Calculated properties

iron cobalt nitride (Fe₃CoN₄) [P4̄3m, cubic], ε_biax = +1.5% in the (001) plane / r2SCAN meta-GGA / electronic DOS in a window of about ±0.2 eV centered on the Fermi energy: 0.447 states/eV per atom / strain energy: 3.972 meV/atom / mean biaxial stress (tension positive): 4.578 GPa
Ga₄CdSb₄S [R3m, rhombohedral] / HSE06 hybrid DFT / a-axis length: 4.313 Å / unit-cell parameter c: 52.63 Å / crystal density: 5.348 g/cm3 / nearest-neighbor distance averaged over all atoms: 2.579 Å / min. Ga–1NN distance: 2.318 Å / distance from Ga to its farthest first-shell neighbor: 2.665 Å